model SiOCH: methylated a-SiO2, 2.8 Si-CH3 nm⁻², 1.4 OH nm⁻², reaction O-H* + Ru(chd)(CO)3 → O-Ru(CO)3(chd·H)* (Ru(chd)(CO)3 = tricarbonyl(1,3-cyclohexadiene)ruthenium) at a full inhibitor layer of bis(dimethylamino)dimethylsilane (bound by SiMe2(NMe2)2 + H* → SiC4H12N* + C2H7N; 0.7 per nm²), 10 Pa gas pressure, 1.45 nm² cell / transition-state theory on r2SCAN+rVV10 (remark: not checked against measurements; from a constrained structure, not a true saddle; one patch of a glass that a learned potential made; the final products' energy is unknown; the slab may have a lower form; with estimated vibrations) / log10 of the net rate per site in s⁻¹, ignoring competing reactions (150 °C): -36.0 / log10 of the net rate per site in s⁻¹, ignoring competing reactions (250 °C): -29.6 / log10 of the net rate per site in s⁻¹, ignoring competing reactions (350 °C): -25.3